Computed values

compound; space group; system; theory; remark; result
Cs2CaCl4; I4/mmm; -; PET-OMAD-S (machine-learned potential); -; mean atomic volume 34.4 Å3/atom
Ba3SiO; Imma; -; rMGGAC; -; electron band mass 0.24 m₀
BaAuSi3; I4mm; -; HISS+SOC; -; mean atomic volume 20.1 Å3/atom
SnIn3; Pm-3m; -; MS-B86bl; -; ΔHf 0.00 eV/atom
AlGa4P2N2Sb; Imm2; -; r2SCAN-L; -; near-Fermi-level density of states (DOS, window half-width ≈ 0.4 eV) 0.093 states/eV per atom
Cd4SnSe2Te3; R3m; -; PBEsol; -; "near-Fermi-level density of states (DOS, window half-width ≈ 0.2 eV) 0.144 states/eV per atom; arithmetic mean of the Voigt and Reuss shear moduli 25.66 GPa; Young's modulus E in the Hill approximation 67.33 GPa; Poisson's ratio (Hill) 0.312; longitudinal sound speed in the polycrystalline material 3.619 km s⁻¹; aggregate shear-wave velocity VS 1.892 km s⁻¹"
Sn2Ca; P-3m1; uniaxially strained by +1.5% along [11-20]; PBEsol; without LO-TO splitting; highest phonon wavenumber at q = 0 (without LO–TO splitting) 159 cm-1
ZnHg2Mg3S6; P3m1; -; r2SCAN; -; direction-averaged hole mass mh (harmonic mean) 0.447 m₀